DFT results

Q: What does DFT (PBEsol) give for Ir₂AlSi₂ [P3̄m1, #164]?
A: The enthalpy of formation is -0.6 eV atom⁻¹.

Task: estimate the rev-vdW-DF2 result for ZrTaCo₆Al₄ [Pmm2, #25].
Answer: total magnetic moment per atom 0.2 μB/atom

Task: estimate the r2SCAN meta-GGA result for Sr₅Ni₂Cr₃O₁₄ [C2/m, #12].
Answer: maximum spin magnetic moment on a single atom 1.910 μ_B

Q: What does r2SCAN meta-GGA give for Ba3Ti2SnO9 [Cmmm]?
A: The calculated minimum direct band gap is 2.647 eV.